Simulation summary

N2_i molecule in a-In-Ga-Zn-O at an In:Ga:Zn atomic ratio of 3:2:1; HISS (remark: a learned potential made the glass; not checked against measurements; a lower hop is often missed; one hop doesn't show how mobile it is); standard deviation of the lowest single-hop N2 migration barrier over void-adjacent sites in charge state 0: 0.90 eV
N2_i molecule in a-In-Ga-Zn-O at an In:Ga:Zn atomic ratio of 1:4:1; HSE06 (remark: a learned potential made the glass; not checked against measurements; a lower hop is often missed; one hop doesn't show how mobile it is; the sites that gave a value needn't be typical); standard deviation of the lowest single-hop N2 migration barrier over void-adjacent sites in charge state 0: 0.79 eV
N2 as a molecular interstitial in an amorphous oxide with cation composition Ga:Zn = 1:2; HSE06 (remark: a learned potential made the glass; not checked against measurements; a lower hop is often missed; one hop doesn't show how mobile it is); standard deviation of the lowest single-hop N2 migration barrier over void-adjacent sites in charge state 0: 0.46 eV
amorphous InGaZnO4 containing one interstitial H2 molecule; DD-PBE0 (remark: a learned potential made the glass; not checked against measurements); standard deviation of the lowest single-hop H2 migration barrier over void-adjacent sites in charge state 0: 0.34 eV
an interstitial N2 molecule in amorphous In-Zn oxide (In:Zn = 1:1); HSE06 (relaxed in HSE06) (remark: a learned potential made the glass; not checked against measurements; a lower hop is often missed; one hop doesn't show how mobile it is); standard deviation of the lowest single-hop N2 migration barrier over void-adjacent sites in charge state 0: 0.77 eV
N2_i molecule in a-In-Ga-Zn-O at an In:Ga:Zn atomic ratio of 2:3:1; r2SCAN (remark: a learned potential made the glass; not checked against measurements; a lower hop is often missed; one hop doesn't show how mobile it is); standard deviation of the lowest single-hop N2 migration barrier over void-adjacent sites in charge state 0: 0.69 eV